Compound & Symmetry & Functional & Mean atomic volume [Å³ per atom] \\
\hline
TaInF₆ & R3̄ & hybrid DFT (HSE06) & 26.3 \\